At the PBE level, zinc-blende tin carbide(110) surface (space group #216) (10.7 Å thick hydrogen-passivated film) shows a calculated band gap of 1.5 eV.
According to HSE06@PBE, rhombohedral NbTaLi<sub>2</sub>O<sub>6</sub>(11-20) surface (space group #148) (slab thickness = 10.3 Å) has an ionization energy of 8.2 eV.
At the r2SCAN level, hexagonal TlYMg(10-10) surface (space group #189) (slab thickness = 19.6 Å) shows a calculated band gap of 0.0 eV.
At the LDA level, Al3InN4 (space group C2/m) shows a calculated band gap of 2.6 eV.
At the LDA level, a (001) film of Ti (about 12 Å thick, with Sb for the outermost Ti) shows a calculated band gap of 0.0 eV.
At the r2SCAN+D3(BJ) level, a sheet of trigonal ordered InSe<sub>0.5</sub>S<sub>0.5</sub> (space group #164) (1-layer slab) shows a calculated smallest direct gap of 2.223 eV.
According to PBEsol, the point defect C<sub>P</sub> in rhombohedral Ga<sub>2</sub>NP (space group #160) (1 out of 7) has a lattice constant a of 3.450 Å, a lattice constant c of 17.31 Å, a mean distance from the doped site to its 4 nearest neighbours of 1.965 Å and a change in volume per atom of -4.305 %.
According to r2SCAN+D4, a sheet of delta-gallium selenide (1-layer slab) has an electron affinity of 3.6 eV. In experiments on GaSe (phase not stated), the electron affinity is 3.35 eV.